We ran r²SCAN on a near-interface N vacancy complexed with 2 H atoms for SiO2 on the polar faces of GaN (1.3 Å into the GaN from interface 1, the Ga face, (0001), of GaN against SiO2) (remark: one site in one model; the defect moves or rebonds away from this site; includes a wider rearrangement of the stack; an unsure charge correction; its depth differs with its charge; not checked against measurements) and found that its ΔE(passivation) with H2 molecules as the source or sink of atoms, for εF at midgap in GaN (negative values exothermic) is -0.17 eV.
When an O vacancy with added H near the interface of SiO2 on relaxed Si0.25Ge0.75(001) (0.0 Å into the amorphous SiO2 from interface 1) is calculated with r²SCAN (remark: one site in one model; not checked against measurements), the ΔE(passivation) with H2 molecules as the source or sink of atoms, for εF at midgap in Si0.25Ge0.75 (negative values exothermic) is 0.80 eV.
We ran r²SCAN on C on N's site with added H near the interface of Si3N4 on the polar faces of GaN (1.4 Å into the GaN from interface 1, the Ga face, (0001), of GaN against Si3N4) (remark: one site in one model; its depth differs with its charge; not checked against measurements) and found that its ΔE(passivation) with H2 molecules as the source or sink of atoms, for εF at midgap in GaN (negative values exothermic) is -1.33 eV.
We ran r²SCAN on O on N's site with added H near the interface of Al2O3 on GaN(0001) (4.1 Å into the GaN from interface 1, the Ga face, (0001), of GaN against Al2O3) (remark: one site in one model; the passivant doesn't stay bonded at the defect; its depth differs with its charge; not checked against measurements) and found that its ΔE(passivation) with H2 molecules as the source or sink of atoms, for εF at midgap in GaN (negative values exothermic) is 0.60 eV.
When an O-vacancy–H complex near the SiO2/Si0.75Ge0.25(001) interface (Si0.75Ge0.25 strained to Si) (0.3 Å into the Si0.75Ge0.25 from interface 1) is calculated with HSE (remark: one site in one model; not checked against measurements), the ΔE(passivation) with H2 molecules as the source or sink of atoms, for εF at midgap in Si0.75Ge0.25 (negative values exothermic) is 0.48 eV.
We ran HISS on an O vacancy with added H near the interface of amorphous SiO2 on monolayer MoS2 (1.8 Å into the amorphous SiO2 from interface 1) (remark: one site in one model; not checked against measurements) and found that its passivation energy with atoms taken from or released to H2 molecules, EF at mid-gap of 1L MoS2 (negative exothermic) is -0.49 eV.
When a Ge dangling bond (backed by three Ge) with added H near the interface of SiO2 on Ge(001) (1.0 Å into the Ge from interface 2) is calculated with HISS (remark: one site in one model; a lower structure may be missing; not checked against measurements), the energy of the passivation reaction with respect to free H2 molecules, for a Fermi level at the center of the Ge bandgap (negative values exothermic) is -0.67 eV.
When an interfacial In dangling bond backed by two P and one O, with H added, in Al2O3 on In-terminated InP(001) (0.3 Å into the InP from interface 2, the lower cation-terminated (001) face of InP against Al2O3) is calculated with HISS (remark: one site in one model; the defect moves or rebonds away from this site; a lower structure may be missing; not checked against measurements), the ΔE(passivation) with H2 molecules as the source or sink of atoms, for εF at midgap in InP (negative values exothermic) is 0.55 eV.
We ran r²SCAN on defect complex of an oxygen vacancy and an added hydrogen atom near the a-HfO2/a-InGaZnO4 heterointerface (1.9 Å into the amorphous HfO2 from interface 1) (remark: one site in one model; includes a wider rearrangement of the stack; a lower structure may be missing; the passivant doesn't stay bonded at the defect; not checked against measurements) and found that its passivation reaction energy referenced to H2 molecules, with the Fermi level at mid-gap of amorphous InGaZnO4 (negative = exothermic) is -1.99 eV.
When defect complex of an oxygen vacancy and an added hydrogen atom near the a-La2O3/a-SiO2 heterointerface (6.1 Å into the amorphous La2O3 from interface 1) is calculated with HSE (remark: one site in one model; a nearby site is lower; a lower state of another sort isn't counted; a lower structure may be missing; the passivant doesn't stay bonded at the defect; its depth differs with its charge; not checked against measurements), the passivation reaction energy referenced to H2 molecules, with the Fermi level at mid-gap of amorphous La2O3 (negative = exothermic) is -1.33 eV.
When V_N + H near the Al2O3/Al0.25Ga0.75N(0001) interface (1.5 Å into the Al0.25Ga0.75N from interface 1, the Ga face, (0001), of Al0.25Ga0.75N against Al2O3) is calculated with HISS (remark: one site in one model; the defect moves or rebonds away from this site; includes a wider rearrangement of the stack; an unsure charge correction; the passivant doesn't stay bonded at the defect; its depth differs with its charge; not checked against measurements), the ΔE(passivation) with H2 molecules as the source or sink of atoms, for εF at midgap in Al0.25Ga0.75N (negative values exothermic) is 0.86 eV.
When an interfacial As dangling bond backed by two Ga and one Al, with H added, in Al2O3 on As-terminated GaAs(001) (1.0 Å into the GaAs from interface 2, the lower As-terminated (001) face of GaAs against Al2O3) is calculated with r²SCAN (remark: one site in one model; a lower structure may be missing; leaves out a rebonding of the stack that the other functionals include; not checked against measurements), the ΔE(passivation) with H2 molecules as the source or sink of atoms, for εF at midgap in GaAs (negative values exothermic) is 0.30 eV.